Simulation summary

At the r2SCAN+rVV10 level, PdTe2Se4 (Cmmm) shows a NN Pd–Se separation of 2.60 Å and a NN Te–Se separation of 2.83 Å.